Computed values

[RPBE] near-interface As dangling bond with two As-Ga back bonds in Al2O3/As-terminated GaAs(001), 0.7 Å into the GaAs from interface 1, the upper As-terminated (001) face of GaAs against Al2O3, total charge 0, reaction: As-H + H′2 → As-H′ + HH′ (remark: one path at one site in one model; an end point may not be fully relaxed; the path dips below its end; not checked against measurements): FS energy vs. lone neutral passivated center and H2(g) = 0.76 eV